First-principles data

Compound  System  Theory  Remark  Principal ⁹¹Zr hyperfine value (smallest in size) [MHz]  Principal ⁹¹Zr hyperfine value (middle in size) [MHz]  Principal ⁹¹Zr hyperfine value (largest in size) [MHz]
m-ZrO₂  defect pair of a Hf-on-Zr substitution and a Cl-on-O substitution (Hf_Zr–Cl_O), charge 0, spin 1/2, on the O site with 3 Zr at a mean 2.09 Å, about C1 symmetry, nucleus: Zr with 7 O at 2.03 to 2.32 Å, 4.02 Å from the atom with the most spin  HSE06  hardly checked against measurements for such a metal; much of the isotropic part may be the PAW potential's error; the isotropic part is numerically unsure by about 3 MHz; the orbital term is left out, and may be large; the isotropic part lacks core polarization  3.12  3.58  5.77